Computed values

formula & space group & system & functional & remark & result \\
\hline
V2Co3 & Cmcm & - & GGA-PBEsol & without LO-TO splitting & highest zone-center phonon frequency 287 cm⁻¹ \\
TaNi2B4 & Immm & - & DFT-LDA & - & density of states within about 0.2 eV of the Fermi level 0.390 states/eV per atom \\
PdAu$_2$In$_6$ & C2/m, No. 12 & Immm site ordering & EV93 & - & calculated band gap 0.00 eV \\
ordered Sr$_{0.8}$Ba$_{0.2}$S & I4/mmm, No. 139 & - & HSE06 hybrid DFT & - & calculated smallest direct gap 3.364 eV \\